First-principles data

Crystal & Space group & System & Method & Result \\
\hline
Sc4AsTe3 & Cmmm & (201) surface & r2SCAN & surface energy 0.43 J/m2 \\
Al4Ag8Sr & I4/mmm & - & G₀W₀@r²SCAN & lifetime of electrons at 2 eV by G0W0 10.9 fs; inelastic mean free path of electrons at 2 eV by G0W0 8.1 nm; inelastic mean free path of electrons at 5 eV by G0W0 1.9 nm; lifetime of holes at 2 eV by G0W0 7.3 fs; inelastic mean free path of holes at 2 eV by G0W0 5.5 nm \\